formula & symmetry & system & method & remark & result \\
\hline
CuAl2 & I4/mcm & free-standing 1.1 nm thick (100) film, 11 atomic layers, both faces Al-terminated and cut 1.09 Å above the next Al layer, 300 K, current along [001] & RPBE on rescaled r2SCAN geometries & not checked against measurements & ballistic conductance per width (Fermi level shifted by -0.2 eV) 14.9 G₀/nm; ballistic conductance per width (Fermi level shifted by -0.1 eV) 15.3 G₀/nm; ballistic conductance per width (Fermi level shifted by +0.1 eV) 14.5 G₀/nm; ballistic conductance per width (Fermi level shifted by +0.2 eV) 14.3 G₀/nm \\
indium gallium zinc oxide (InGaZnO$_4$) & P2/m & O–Hf defect pair (O$_{i}$–Hf$_{In}$), Ga and Zn ordered in rows, charge +1, on the In site with 6 O at 2.17 to 2.23 Å and the O site with 1 Ga at 1.94 Å and 3 In at 2.21 to 2.23 Å, atom: Ga with 4 O at 1.84 to 1.87 Å, 5.3 Å from the defect & HSE06 ΔSCF on r2SCAN geometries & such values missed their lab check, which had only other elements & core-level Ga 2p binding-energy shift (relative to the perfect crystal) 0.54 eV \\
gaseous MoMeF & - & name: fluoro(methyl)molybdenum & ωB97M-V without VV10//ωB97X-D3(BJ) & not checked against measurements & mean static electronic polarizability 9.39 Å³ \\
the reaction N2* → 2 N* on Al/Sc-terminated Al3Sc(111) & - & - & rev-vdW-DF2 & - & N-N distance in the transition state (breaking bond) 1.83 Å; magnitude of the transition state's imaginary frequency (rigid slab) 546 cm-1; net Bader charge on the adsorbate in the transition state -3.58 e; zero-point correction to the forward barrier -0.06 eV \\
gaseous Mo(CO)(N2) & - & name: carbonyl(dinitrogen)molybdenum & B2GP-PLYP-D3(BJ)//ωB97X-D3(BJ) & not checked against measurements; a ground state's spin is unsure & adiabatic ionization energy 6.19 eV; adiabatic electron affinity 0.66 eV; anion vertical detachment energy 0.85 eV \\
bare TiN(100) & - & ordered monolayer of the amine C18H39N (R-NH2 → RNH2*, R = octadecyl), 3.74 molecules per nm², 1 per cell & optB88-vdW on rev-vdW-DF2 geometries & not checked against measurements & reaction energy per molecule (from the uncoated surface and the gas, negative if favourable) -2.98 eV \\
gas-phase dissociative electron attachment e⁻ + Mo(tBu)F5 → MoF5⁻ + tBu & - & - & B2GP-PLYP-D3(BJ)//ωB97X-D3(BJ) & not checked against measurements & thermochemical threshold energy at 0 K -2.17 eV \\
amorphous SiO$_2$ with 4.1 OH/nm² & - & reaction Ru(tmm)(CO)3 → Ru(tmm)(CO)2* + CO (Ru(tmm)(CO)3 = tricarbonyl(trimethylenemethane)ruthenium) at a full inhibitor layer of tris(dimethylamino)(methyl)silane (bound by SiMe(NMe2)3 + H* → SiC5H15N2* + C2H7N; 1.4 per nm²), less one molecule per cell,, 1.45 nm² cell, gas at 10 Pa & transition-state theory on optB88-vdW//r2SCAN+rVV10 & not checked against measurements; an unconfirmed saddle; one patch of a glass that a learned potential made; the slab has a lower form; with estimated vibrations & log10 of the rate constant of the reaction from the adsorbed state in s⁻¹ (250 °C) -5.1 \\